Crystal  Space group  Method  Computed bandgap [eV]
YMnC2  Amm2  r2SCAN  0.00
L12 TiPt3  Pm-3m  r2SCAN  0.00